DFT results

When a substitutional O impurity at the N site (site 1 of 4) in ordered Hf0.125Zr0.875N [#187] (with 4.17% oxygen) is calculated with BEEF-vdW, the mean density of states in a window of roughly ±0.4 eV centred on EF is 0.286 states/eV per atom.

We ran r²SCAN on a substitutional As impurity at the Sb site in Y3Cu3Sb4 [#220] (substituted fraction x = 1/16) and found that its cell parameter a is 9.541 angstrom, its mean distance between the dopant and its 3 nearest neighbours is 2.549 angstrom and its relative change in volume per atom is -0.821 %.

We ran DFT-LDA on NiAlNO(101) [#129] (15.6 Å thick) and found that its mean density of states in a window of roughly ±0.2 eV centred on EF is 0.327 states/eV per atom.

When a neutral O-site vacancy (next to 1 Ni and 2 Pt) in CaNiPt3O8 [#166] (26-site supercell) is calculated with r2SCAN+rVV10, the calculated widest band gap in the vicinity of the Fermi level is 1.315 eV and the calculated HOMO-LUMO gap is 1.315 eV.

When Ga substituting for Sc (site 2 of 3) in Y2Sc3AlN6 [C2] (1 in 9) is calculated with MACE-MPA-0 (machine-learned potential), the substitution energy E_sub is 3.9 eV.

When a substitutional Ga impurity at the Ge site in Li2BaCd2Ge2 [#166] (substituted fraction x = 1/8) is calculated with r²SCAN, the substitution energy E_sub is 0.5 eV.

We ran GGA-PBEsol on NiCu3Ru5 [Imm2] and found that its mean density of states in a window of roughly ±0.4 eV centred on EF is 0.944 states/eV per atom and its mixing energy relative to NiCu8 and NiRu8 in the I4/mmm structure is 121.1 meV/atom.

We ran GGA-PBEsol on the (110) surface of Co2PdAl3 [P4/mmm] (4.0 Å film) and found that its mean density of states in a window of roughly ±0.2 eV centred on EF is 0.839 states/eV per atom, its spin polarization near the Fermi level is -31.20 % and its maximum site-projected spin moment is 0.891 Bohr magnetons.

When KInSe [#63] is calculated with TASK (remark: doubtful), the conduction-band effective mass is 0.12 m₀.

We ran r²SCAN on HfZr2C3(10-10) [#164] (11.4 Å thick) and found that its electron work function is 3.6 eV.

When W6Nb3Mo3Pt4 [Fmm2] is calculated with PET-OMAD-S (machine-learned potential), the polycrystalline shear wave velocity is 2.143 km s⁻¹ and the Debye temperature from elastic constants is 287.2 K.

When a substitutional Sb impurity at the Cu site in delafossite CuAlO2 [#166] (substituted fraction x = 1/13) is calculated with GGA-PBEsol, the substitution energy E_sub is 1.1 eV.

We ran r2SCAN-L on a neutral N interstitial defect in Mg2YPd5 [#139] (32-site supercell) and found that its mean density of states in a window of roughly ±0.4 eV centred on EF is 0.308 states/eV per atom.

We ran HSE on In substituting for Si in Zr2MoSi2 [P4/mbm] (1 in 12) and found that its substitution energy E_sub is 2.6 eV.

When Ca3W2N6 [#139] is calculated with MACE-MPA-0 (machine-learned potential) (remark: without LO-TO splitting), the ω_max(Γ) is 902 cm-1.

When HfZn8(110) [#139] (11.7 Å thick) is calculated with optB86b-vdW, the mean density of states in a window of roughly ±0.2 eV centred on EF is 0.402 states/eV per atom.

When ScZr4Cu [P4/mmm] is calculated with r2SCAN+SOC (remark: doubtful: it includes the strain energy of another functional's geometry), the E_f is 0.0 eV atom⁻¹.

We ran HISS on a (10-10) slab of Nb2IrAl3 (film thickness ~9 Å, plane indexed on the ordered lattice, Ga replacing the outermost Al atoms) and found that its calculated bandgap is 0.0 eV.

When a neutral Mn-on-Fe antisite (site 2 of 2) in MnFe3N4 [#121] (32-site supercell) is calculated with r²SCAN (remark: doubtful), the average nearest-neighbor outward relaxation at the defect site is 0.031 angstrom and the maximum atomic displacement in the host lattice is 0.077 angstrom.

We ran r²SCAN on P substituting for S in Rb3KS2 [P-4m2] (1 in 8) and found that its total spin magnetic moment of the cell is 1 Bohr magnetons and its maximum site-projected spin moment is 0.744 Bohr magnetons.

When FeCo2Ni(11-20) [#160] (7.4 Å thick) is calculated with GGA-PBEsol, the mean NN distance is 2.365 angstrom, the geometric slab thickness excluding atomic radii is 6.155 angstrom and the shortest nearest-neighbor distance is 2.321 angstrom.

When a (0001) slab of Fe2Co2Ge (film thickness ~12 Å, plane indexed on the ordered lattice, Ru replacing the outermost Fe atoms) is calculated with r²SCAN, the mean density of states in a window of roughly ±0.2 eV centred on EF is 0.481 states/eV per atom, the spin polarization near the Fermi level is -19.39 % and the maximum site-projected spin moment is 2.870 Bohr magnetons.

We ran HSE on Sc5FeZn4(110) [#123] (4.6 Å thick) (remark: doubtful: it includes the strain energy of another functional's geometry) and found that its surface formation energy is 1.5 J/m².

We ran HSE on Pd6Ge2Sb(10-10) [#189] (18.5 Å thick) (remark: doubtful: it includes the strain energy of another functional's geometry) and found that its surface formation energy is 1.3 J/m².

We ran r²SCAN on Al substituting for Si in Ge8SiC [Imm2] (1 in 5) and found that its substitution energy E_sub is 0.3 eV.

When Hf10Ga6N [#162] is calculated with HSE, the calculated bandgap is 0.0 eV.

We ran r2SCAN+SOC on a neutral Se-site vacancy (next to 3 Ni) in a sheet of IrNi3Se8 (36-site supercell) and found that its mean density of states in a window of roughly ±0.4 eV centred on EF is 0.444 states/eV per atom.

When a neutral Pt vacancy (site 1 of 5) in Pt5Se7Te3 [P3m1] (45-atom cell) is calculated with HSE06+D3(BJ), the mean density of states in a window of roughly ±0.4 eV centred on EF is 0.203 states/eV per atom.

We ran DFT-LDA on a substitutional Ga impurity at the Sn site in Sn2Nb2O7 [#12] (with 25% gallium) and found that its total spin magnetic moment of the cell is 1 Bohr magnetons.

When ordered Ba1.5Sr1.5GeO [#166] is calculated with r²SCAN, the density is 4.991 g/cc, the mean NN distance is 2.806 angstrom, the cell parameter a is 7.359 angstrom, the lattice constant c is 18.14 angstrom and the mean interatomic distance between germanium and its 12 nearest neighbouring atoms is 3.687 angstrom.

We ran GGA-PBEsol on Hf3RuZn2(110) [#123] (4.6 Å thick) and found that its mean density of states in a window of roughly ±0.2 eV centred on EF is 1.494 states/eV per atom.

When the (100) surface of Fe2PtNi [I-4m2] (5.5 Å film) is calculated with vdW-DF2, the mean density of states in a window of roughly ±0.2 eV centred on EF is 1.036 states/eV per atom, the spin polarization near the Fermi level is -66.94 % and the maximum site-projected spin moment is 3.015 Bohr magnetons.